First-principles data

At the DFT-r2SCAN level, an O atom (bonded to 1 In and 2 Ga at 1.83 to 2.19 Å) in amorphous InGaZnO4 of low density (5.53 g/cm³) (defect-free, quenched sample 3) (remark: such values missed their lab check; a learned potential made the glass) shows a ¹⁷O quadrupolar coupling constant C_Q of 4.90 MHz and an asymmetry η$_Q$ of the quadrupole coupling tensor of 0.23.